Calculated properties

| compound | case | functional | remark | result |
|---|---|---|---|---|
| In-Ga-Zn oxide (amorphous, 1:2:1 metal atomic ratio) | O atom (bonded to 1 In, 1 Ga and 1 Zn; 3.82 Å from the defect) at interstitial H (charge +1; as a hydroxyl; nearest metals Zn at 2.3 Å, In at 2.4 Å, Ga at 2.6 Å, In at 2.6 Å and Ga at 2.8 Å) | LAK on r2SCAN geometries | such values missed their lab check; a learned potential made the glass | quadrupole coupling C_Q of ¹⁷O 3.61 MHz |
| H-terminated Ge(111) (one H per top-layer Ge atom) | Cl atom (in ClMoO2; bonded to Mo) of the adsorbed product of the step Ge-H* + MoO2Cl2 → Ge-MoO2Cl* + HCl, surface concentration Γ = 0.80 nm⁻² | r2SCAN on r2SCAN+rVV10 geometries | the product may have lower forms; less sure, as electrons probably drifted into a level that the hole pulls down | Bader charge of Cl (with the core hole, counting its charge) 0.10 e; adsorbate's gain of Bader electrons with the core hole (which overstates the charge transfer) 0.42 |
| alpha-Al2O3 | Cl-on-O substitution neighboring a Ga-on-Al substitution (ClO–GaAl), charge +1, atom: Al with 5 O at 1.77 to 2.04 Å and 1 Cl at 2.25 Å, 2.3 Å from the defect | r2SCAN meta-GGA | - | Bader charge of Al (ground state) 2.51 e; change in the Bader charge of Al (from the perfect crystal) -0.01 e |
| product complex of the gas-phase protolysis Mo(CH2CHCH2)Cp(CO)2 + CH3CH(CH3)OH → Mo(CH3CH(CH3)O)Cp(CO)2 + CH3CHCH2 | singlet spin state | ωB97M-V//ωB97X-D3(BJ) | not checked against measurements | enthalpy at 298 K relative to the separated reactants 7.1 kJ/mol |
| bare Ta(110) | ordered monolayer of the alcohol C8H18O (R-OH → RO* + ½ H2, R = octyl), 3.72 molecules per nm², 2 per cell | optB88-vdW on rev-vdW-DF2 geometries | not checked against measurements | reaction energy per molecule (from the uncoated surface and the gas, negative if favourable) -3.09 eV |
| In-Ga-Zn oxide (amorphous, 3:1:2 metal atomic ratio) | O atom (of those within 4 Å) whose 1s level changes most at an O vacancy (charge +2) | LAK ΔSCF on r2SCAN geometries | not checked against measurements; a learned potential made the glass; some sites aren't minima in HSE06; some sites include a lasting rearrangement of the glass | scatter (1σ) of the core-level O 1s binding-energy shift (over 29 sites) 0.38 eV |
| GaN | Al-on-Ga substitution neighboring a N interstitial (Al_Ga–N_i), charge +1, Cs symmetry, local vibrational mode: the 4th highest of 6, shared by the defect's Al and N, in a phonon gap | r2SCAN meta-GGA | its lab check passed, but had no case like this | isotope shift of the harmonic wavenumber (¹⁵N in place of ¹⁴N at the defect's N) -4.8 cm-1; isotope shift of the harmonic wavenumber (¹⁵N in place of ¹⁴N at an N 1.27 Å from the defect's N) -3.9 cm-1 |
| amorphous In-Ga-Zn oxide (In:Ga:Zn = 1:3:2) | Ga atom (bonded to 6 O; 3.89 Å from the defect) at interstitial H (charge +1; as a hydroxyl; nearest metals Zn at 2.3 Å, In at 2.6 Å, Ga at 2.8 Å, Zn at 2.9 Å and Ga at 2.9 Å) | LAK on r2SCAN geometries | such values missed their lab check; a learned potential made the glass; includes a lasting rearrangement of the glass | quadrupole coupling C_Q of ⁷¹Ga 20.3 MHz |